Calculated properties

TiRu (B2) evaluated at 0 on the Ru-richness scale; VASP (PBEsol); share of the leading facets 78.3 %; avg. workfunction 3.55 eV; mean surface stress ⟨f⟩ 2.63 N/m
AuAl2 (C1) evaluated at 0 on the Al-richness scale; VASP (PBEsol); share of the leading facets 45.4 %; avg. workfunction 4.38 eV; mean surface stress ⟨f⟩ -0.119 N/m
PtAl2 (C1) evaluated at 1 on the Al-richness scale; VASP (PBEsol); share of the leading facets 59.6 %; avg. workfunction 4.26 eV; work-function spread across facets 138 meV; mean surface stress ⟨f⟩ -0.242 N/m
CoAl (B2) evaluated at 0.35 on the Al-richness scale; our DFT code (PBE, five facets); share of the leading facets 70.5 %; avg. workfunction 4.30 eV; work-function spread across facets 288 meV